transition-state theory on r2SCAN+rVV10 predicts that the reaction Si-H + H2 → Si-H + H2 of one molecule with one Si-H bond in amorphous hydrogenated silicon with 10 at.% hydrogen content (simulated as H12Si108) (at one 1.5 Å bond picked as typical, with the attacked Si bonded to H at 1.50, Si at 2.33, Si at 2.35 and Si at 2.48 Å, and the leaving H to 1 Si) (remark: not checked against measurements; a learned potential made the glass; other bonds change too; may be several orders of magnitude too high; no tunnelling or back reaction) has a log10 of the reaction rate constant k in s⁻¹ at 25 °C, starting from the molecular precursor state beside the bond of -24.9.

PBE0-D3(BJ)//ωB97X-D3(BJ) predicts that the gas-phase dissociative ionization e⁻ + SnEt → Sn + C2H5⁺ + 2 e⁻ (remark: not checked against measurements; an atom's spin-orbit lowering may be too small) has a 0 K thermochemical threshold energy of 10.16 eV.

LAK on r2SCAN geometries predicts that a Zn atom (neighbours O at 1.92, 2.00 and 2.08 Å; H at 1.67 Å; nearest metal Ga at 2.95 Å; 1.67 Å from the defect) at interstitial H (charge -1; as H on metal; nearest metals Zn at 1.7 Å, In at 2.1 Å, Zn at 2.9 Å, In at 2.9 Å and Ga at 3.3 Å) in low-density amorphous structure of InGaZnO4 at 4.75 grams per cubic centimetre (remark: such values missed their lab check; a learned potential made the glass; usually not the lowest form at this charge) has a ⁶⁷Zn NQCC (C_Q) of 13.1 MHz and a quadrupolar asymmetry of 0.79.

r²SCAN gives an In atom (bonded to 4 O and 1 H; to 5 O without the defect; 1.96 Å from the defect) at interstitial H (charge -1; as H on metal; nearest metals Zn at 1.7 Å, In at 2.0 Å, Zn at 2.7 Å, In at 2.8 Å and In at 3.2 Å) in amorphous ternary oxide containing indium and zinc in a mole ratio of 2 to 1 (remark: such values missed their lab check, which had only other elements; a learned potential made the glass; usually not the lowest form at this charge) a ¹¹⁵In nuclear quadrupole coupling constant (C_Q) of -213 MHz and a quadrupolar asymmetry of 0.17.

transition-state theory on rev-vdW-DF2//r2SCAN+rVV10 gives the reaction Si-H* + MoCl5 → Si-Cl* + MoHCl4 (ligand's swap with surface hydrogen) on H-terminated Si(100)-(2×1) with one H per dimer atom (1.18 nm² cell) (remark: not checked against measurements) a log10 of the reaction rate per free site in s⁻¹ from the gas at 1 Torr and 100 °C of 0.3, a log10 of the reaction rate per free site in s⁻¹ from the gas at 1 Torr and 200 °C of 0.2, a log10 of the reaction rate per free site in s⁻¹ from the gas at 1 Torr and 300 °C of 0.2, a log10 of the reaction rate per free site in s⁻¹ from the gas at 1 Torr and 400 °C of 0.2, a log k (base 10, s⁻¹) referenced to the adsorbed state, T = 100 °C of 3.6 and a log k (base 10, s⁻¹) referenced to the adsorbed state, T = 200 °C of 5.4.

RPBE//PBE0-D3(BJ) predicts that the gas-phase reaction Rh(EtCp)(cod) → Rh(CH3)(cod) + cyclo[C(CH2)CHCHCHCH] (cod: 1,5-cyclooctadiene) (remark: not checked against measurements) has a 298 K enthalpy of reaction of 220.5 kJ mol⁻¹.

RPBE//rev-vdW-DF2 predicts that Cu(hfac)2 adsorbed on Al-terminated θ-CuAl2(001) precovered with 21.9 Cu per nm² (1.83 nm² cell, hfac: hexafluoroacetylacetonate) (remark: the same calculation in rev-vdW-DF2 missed its lab check on clean surfaces; the surface itself rearranges; the layer rearranges into a lower form than its reference; it may split as it lands; the layer is metastable) has an adsorption energy (negative values indicate binding) of -0.73 eV and a change in adsorbate binding energy from the clean surface (positive = weakened, negative = strengthened) of 2.55 eV.

r²SCAN gives Mo at the Σ3 (111)[1-10] symmetric tilt grain boundary in fcc Cu (one solute atom per 0.66 nm²) (remark: not checked against measurements) a surface binding energy of the solute relative to a substitutional site in bulk Cu, negative for binding, at the most stable site on either fracture surface of 0.01 eV.

ωB97M-V/SMD//B3LYP-D4 with no outer waters predicts that [Co(CH2N5)(H2O)5]+ in water (octahedral, quartet, ligand bound by 1 ring N; ligand, in any protonation state: 5-aminotetrazolate) has a Co IAO atomic charge of 1.41 e, an intrinsic atomic orbital charge on the 5-aminotetrazolate ligand of -0.75 e, a mean IAO partial charge on the H₂O ligands of 0.07 e, an IAO partial charge of the most positively charged hydrogen atom of 0.435 e and a N_α − N_β on Co of 2.79.

harmonic transition-state theory on rev-vdW-DF2 predicts that RhH(PF3)3* → RhH(PF3)2* + PF3* on Si-terminated RhSi(011) (MnP type, lattice parameters b < a < c) (remark: this method missed its lab check on barriers) has a decadic logarithm of the forward rate coefficient in s⁻¹ at 200 °C of 8.8, a decadic logarithm of the forward rate coefficient in s⁻¹ at 300 °C of 9.4, a decadic logarithm of the forward rate coefficient in s⁻¹ at 400 °C of 9.8 and a log10 of the site-normalized backward rate constant in s⁻¹ at unit coverages, 300 °C of 4.6.

PBE0-D3(BJ)//ωB97X-D3(BJ) gives the gas-phase dissociative ionization e⁻ + MoO2Cl2(py) → MoO2Cl(py) + Cl⁺ + 2 e⁻ (py: pyridine) (remark: not checked against measurements) a 0 K thermochemical threshold energy of 16.22 eV.

r2SCAN with HSE06 band edges gives a Sb-on-Ga substitution in GaAl7N8 (Cm) (an ordered alloy, with the pure elements as reservoirs) (remark: an unsure finite-size correction; not checked against measurements) a defect formation enthalpy with the Fermi energy at midgap of 4.33 eV and a most stable charge state with the Fermi level at midgap of 2 e.